First-principles data

Calculations on a (21̄1̄2)-oriented LaGaTeO₆ surface [P312] with DFT (r2SCAN) yield a surface formation energy of 1.15 J m⁻².